Simulation summary

r2SCAN run on Cu2La2CaO6 (#139) finished: distance to the convex hull = 9 meV atom⁻¹, cohesive energy = 5.71 eV/atom, mass per unit volume = 6.40 g/cm3
HSE06 run on SnFeNbLi (#216) finished: computed band gap = 1.2 eV
r2SCAN run on MgTiCu2 (Fm-3m) finished: ωp = 4.32 eV, rms electron group velocity at EF = 4.53 ×10⁵ m/s, interconnect figure of merit ρλ = 12.7 ×10⁻¹⁶ Ω m²
r²SCAN+rVV10 run on RbCsB2Br8 (#147) finished: volume per atom = 32 Å^3/atom